1. Mo3TaS4Se4 (space group P3m1): rev-vdW-DF2 E_form -0.86 eV atom⁻¹
2. chalcopyrite AlAgS2 (110) (space group I-42d), thickness t = 6.0 Å: PBEsol+D3(BJ) (remark: doubtful: it includes the strain energy of another functional's geometry) specific surface energy 0.79 J m⁻²
3. ordered Ge0.5Sn0.5O2 (010) (space group Cmmm), thickness t = 10.0 Å: vdW-DF (remark: doubtful: it includes the strain energy of another functional's geometry) specific surface energy 1.08 J m⁻²
4. Ta6CN2 (space group P312), neutral vacant nitrogen site (site 2 of 2), 27-atom host supercell, chemical potentials taken from the elemental phases: PET-OMAD-S (machine-learned potential) E_form 3.85 eV
5. W3Nb2 (010) (space group Fmmm), thickness t = 4.5 Å: DFT (PBE) calculated band gap 0.00 eV
6. BiSb3Te6 (space group Cm), isolated sheet, 1-layer: PBE+D3(BJ) E_form -0.06 eV atom⁻¹
7. CaCu2Si2 (space group I4/mmm), (100) surface, 6.1 Å film: DFT (PBE) specific surface energy 1.20 J m⁻²
8. AgLi2Ge (110) (space group Fm-3m), thickness t = 8.7 Å: DFT-LDA near-Fermi-level density of states (DOS, window half-width ≈ 0.2 eV) 0.382 states/eV per atom
9. cristobalite-type BPO4 (space group I-4), Sn substituting for P, 1 in 5: r2SCAN meta-GGA (remark: doubtful: it includes the strain energy of another functional's geometry) energy of substitution 6.51 eV
10. AlBN2 (11-20) (space group P3m1), thickness t = 5.7 Å: WC electron affinity (EA) 2.67 eV
11. Zn2CdF2Br4 (space group I4/mmm): r2SCAN meta-GGA (remark: doubtful: it includes the strain energy of another functional's geometry) formation energy referenced to the I4/mmm phases of Cd3F2Br4 and Zn3F2Br4 -13.46 meV per atom
12. BeGeAs2 (space group R3m), antimony replacing germanium, 1 out of 7: DFT (PBE) energy of substitution 0.97 eV